DFT results

Si at the Σ5 (210)[001] symmetric tilt grain boundary in bcc Mo, substituting for Mo, 1.13 solute atoms per nm²
functional: r2SCAN + Landauer transport
remark: this method missed its lab check on pure metals' clean boundaries; may not be converged
change in specific resistance relative to the clean grain boundary: 0.006 fΩ m²
RA: 0.951 fΩ m²
mean reflection coefficient for electrons: 53.6 %
specific Landauer conductance (per unit area): 0.5628 ×10¹⁵ S/m²

W impurity in the coherent twin boundary (Σ3 [1-10](111) symmetric tilt) of FCC Cu, taking the place of copper atoms, 1.51 solute atoms per square nanometre
functional: PBEsol + Landauer transport
remark: the same calculation in r2SCAN missed its lab check on pure metals' clean boundaries; the solute hardly binds there; the solute's site lies off the boundary plane; may not be converged
change in specific resistance relative to the clean grain boundary: 0.49 fΩ m²
RA: 0.517 fΩ m²
mean reflection coefficient for electrons: 36.6 %
specific Landauer conductance (per unit area): 0.7070 ×10¹⁵ S/m²

Ta-for-Si substitution at the (011) twin boundary of C54-TiSi$_2$, 3.53 at./nm² of solute, a < b < c
functional: LAK + Landauer transport
remark: the same calculation in r2SCAN missed its lab check on pure metals' clean boundaries; may not be converged
change in specific resistance relative to the clean grain boundary: 0.91 fΩ m²
RA: 1.72 fΩ m²
mean reflection coefficient for electrons: 51.5 %
specific Landauer conductance (per unit area): 0.2985 ×10¹⁵ S/m²

O at the (11-23)[1-100] symmetric tilt grain boundary in hcp Ru, solute in interstitial positions, 3.63 per nm² of boundary area
functional: r2SCAN + Landauer transport
remark: this method missed its lab check on pure metals' clean boundaries; may not be converged
change in specific resistance relative to the clean grain boundary: 0.038 fΩ m²
RA: 0.687 fΩ m²
mean reflection coefficient for electrons: 54.5 %
specific Landauer conductance (per unit area): 0.7927 ×10¹⁵ S/m²

Ti substituting for Ru at the Σ3 (111)[1-10] symmetric tilt grain boundary in CsCl-type RuAl, 6.49 solute atoms per nm²
functional: LAK + Landauer transport
remark: the same calculation in r2SCAN missed its lab check on pure metals' clean boundaries; may not be converged
change in specific resistance relative to the clean grain boundary: 4.12 fΩ m²
RA: 5.65 fΩ m²
mean reflection coefficient for electrons: 88.7 %
specific Landauer conductance (per unit area): 0.1570 ×10¹⁵ S/m²

H at the Σ5 (310)[001] symmetric tilt grain boundary in fcc Ir, solute in interstitial positions, 1.07 per nm² of boundary area
functional: PBEsol + Landauer transport
remark: the same calculation in r2SCAN missed its lab check on pure metals' clean boundaries; may not be converged
change in specific resistance relative to the clean grain boundary: 0.006 fΩ m²
RA: 0.790 fΩ m²
mean reflection coefficient for electrons: 61.9 %
specific Landauer conductance (per unit area): 0.7835 ×10¹⁵ S/m²

chlorine on the Al sublattice at the Σ3 (111)[1-10] symmetric tilt grain boundary in NiAl with the CsCl structure, 1.76 solute atoms/nm²
functional: LAK + Landauer transport
remark: the same calculation in r2SCAN missed its lab check on pure metals' clean boundaries; may not be converged
change in specific resistance relative to the clean grain boundary: 0.458 fΩ m²
RA: 1.18 fΩ m²
mean reflection coefficient for electrons: 55.9 %
specific Landauer conductance (per unit area): 0.4754 ×10¹⁵ S/m²

S substituting for Si at the (101) twin boundary in MnP-type NiSi, 1.98 solute atoms per nm²
functional: PBEsol + Landauer transport
remark: the same calculation in r2SCAN missed its lab check on pure metals' clean boundaries; a lower structure may exist; may not be converged
change in specific resistance relative to the clean grain boundary: -0.17 fΩ m²
RA: 1.44 fΩ m²
mean reflection coefficient for electrons: 47.7 %
specific Landauer conductance (per unit area): 0.3309 ×10¹⁵ S/m²

Al at the Σ5 (210)[001] symmetric tilt grain boundary in fcc Rh, taking the place of rhodium atoms, 3.1 solute atoms per square nanometre
functional: r2SCAN + Landauer transport
remark: this method missed its lab check on pure metals' clean boundaries; may not be converged
change in specific resistance relative to the clean grain boundary: 0.216 fΩ m²
RA: 0.525 fΩ m²
mean reflection coefficient for electrons: 55.3 %
specific Landauer conductance (per unit area): 1.053 ×10¹⁵ S/m²